Computed values

[AM05] In₇AlP₈ (Fmm2, #42), neutral oxygen interstitial, 32-atom cell, from the pure elements (remark: doubtful: it includes the strain energy of another functional's geometry): E_form = -1.95 eV
[HSE06 hybrid DFT] SrSbAsO₆ (P312, #149), neutral interstitial oxygen, 27-atom cell, from the pure elements (remark: doubtful: it includes the strain energy of another functional's geometry): E_form = 1.67 eV
[DFT-LDA] YAuAgAl (F-43m), neutral Ag-on-Al antisite, 32-atom cell, from the pure elements (remark: doubtful: it includes the strain energy of another functional's geometry): E_form = 0.61 eV
[DFT (PBEsol)] SrLaPt₂P₂ (P-3m1, #164), neutral platinum-site vacancy, 24-atom cell, from the pure elements: E_form = 1.53 eV
[r2SCAN meta-GGA] ZrCoPt₂ (P4/mmm, #123), neutral cobalt-site vacancy, 32-atom cell, from the pure elements: E_form = 0.86 eV
[rVV10] La₅InTe₄ (I4/m, #87), neutral interstitial indium, 30-atom cell, from the pure elements (remark: doubtful: it includes the strain energy of another functional's geometry): E_form = 2.84 eV
[r2SCAN+SOC] Ba₆AgN (R-3, #148), neutral carbon interstitial, 32-atom cell, from the pure elements (remark: doubtful: it includes the strain energy of another functional's geometry): E_form = -0.25 eV
[r2SCAN meta-GGA] ScHf₃Al₈ (P3m1, #156), neutral antisite scandium on the hafnium sublattice (next to 12 Al, 3 Hf and 1 Sc), 36-atom cell, from the pure elements: E_form = 0.06 eV
[r2SCAN meta-GGA] SnGe5Te6 (Pm), neutral Te vacancy (site 3 of 4), 24-atom cell, from the pure elements: E_form = 1.74 eV
[MACE-MPA-0 (machine-learned potential)] WSTe, neutral antisite sulfur on the tungsten sublattice (6-fold site) in a sheet, 36-atom cell, from the pure elements: E_form = 2.80 eV
[r2SCAN meta-GGA] MgTiCu4 (P4/mmm), neutral Cu vacancy (14-fold site), 24-atom cell, from the pure elements: E_form = 1.33 eV
[HSE06 hybrid DFT] β-CsBiS2 (P21/c), neutral S vacancy (6-fold site), 32-atom cell, from the pure elements (remark: doubtful: it includes the strain energy of another functional's geometry): E_form = 1.66 eV
[PET-OMat-S (machine-learned potential)] RhZn₂Al₆ (P31m, #157), neutral aluminum-site vacancy (13-fold site), 27-atom cell, from the pure elements: E_form = 0.56 eV
[PET-OMat-S (machine-learned potential)] InGa₄AlSb₆ (P2, #3), neutral interstitial indium, 24-atom cell, from the pure elements: E_form = 1.71 eV
[DFT-LDA] InAl3P3As (Cm), neutral P-on-Al antisite (site 3 of 3), 48-atom cell, from the pure elements (remark: doubtful: it includes the strain energy of another functional's geometry): E_form = 2.82 eV
[DFT (PBEsol)] TlGaF₆ (R-3, #148), neutral gallium-site vacancy, 32-atom cell, from the pure elements: E_form = 13.35 eV